brannerite-type zinc metavanadate by r2SCAN meta-GGA -> conduction-band density of states effective mass 10.70 m₀, effective electron mass m_n* in the direction of lowest mass 1.96 m₀, maximum directional electron effective mass 12.96 m₀, energy of the next band above the CBM at the same k-point, relative to the CBM 0.25 eV, hole density-of-states effective mass 2.80 m₀, m_h* along the lightest direction 0.98 m₀
AuSbI3Br (space group #1) by r2SCAN meta-GGA -> cell volume per atom 41.0 A^3/atom